Computed values

* BP (F-43m, cubic), decohesion between adjacent (111) planes, fracture surfaces ending in B and P layers respectively, originally 1.96 Å apart: r²SCAN areal density of broken bonds 11.2 per nm², longitudinal stiffness coefficient C_nnnn along the plane normal n 433 GPa
* InP (indium phosphide) (P6_3mc, hexagonal), decohesion between adjacent (10-10) planes, wurtzite, cleaved across the 2.41 Å interlayer spacing, mixed In/P termination on both faces: r²SCAN areal density of broken bonds 7.0 per nm², longitudinal stiffness coefficient C_nnnn along the plane normal n 117 GPa
* Sc (P63/mmc), cleavage on the (11-20) plane, cut between atomic planes 1.67 Å apart: r²SCAN (remark: a lower, probably false magnetic state was set aside) areal density of broken bonds 40.1 per nm², longitudinal stiffness coefficient C_nnnn along the plane normal n 99 GPa
* SrF2 (Fm-3m), cleavage on the (211) plane, fluorite-type structure, cut between atomic planes 1.18 Å apart, with Sr and F outermost on both sides: r²SCAN areal density of broken bonds 39.0 per nm², longitudinal stiffness coefficient C_nnnn along the plane normal n 121 GPa